Simulation summary

| formula | symmetry | case | method | result |
|---|---|---|---|---|
| PbCdSiSe4 | Fdd2 | - | r2SCAN+rVV10 | formation energy -0.62 eV/atom |
| hexagonal SrC₆F | P6₃/mmc | - | r²SCAN | magnetic moment 0.00 μB/atom |
| triclinic Ga₂OCl₄ | P1̄ | element: O | BSE on r2SCAN | depth of the O K edge's first peak under the conduction band by the Bethe-Salpeter equation 0.8 eV; linear dichroism of the O K edge 5.04 Mb |
| Sc3B3N | C2/m | (13-2) surface | PBEsol | work function 3.39 eV |